Calculated properties

compound, case, method, remark, (+2/+1) charge transition level above the a-InGaZnO4 VBM [eV]
interstitial In near the a-SiO2/a-InGaZnO4 interface in structure model 2, "0.6 Å inside a-SiO2 from interface 1, O coordination number 6 (q = +3) and 6 (q = +1)", TASK, one site in one model; a metastable level in HSE06; the same calculation in HSE06 missed its lab check, 1.14